Computed values

Formula, Case, Method, Remark, Result
extra aluminum atom in porous organosilicate glass (SiCOH) with a 2:3 methyl-to-Si ratio, mean over cells' lowest sites, r2SCAN, not checked against measurements; the glass is a bond-switching model, (+2/+1) CTL above the VBM 0.28 eV; (+1/0) CTL above the VBM 4.49 eV
Ge at the coincidence interface of Mo(001) with TiN(001), "one solute atom per 0.79 nm², matched at 8:9 surface cells, rotated by 45°, TiN strained by -0.7% and -0.7%", r2SCAN, "not checked against measurements; an idealized interface, with no sites tried inside the TiN", "solute binding energy at the most stable site relative to a substitutional site in bulk Mo, negative if bound -1.87 eV"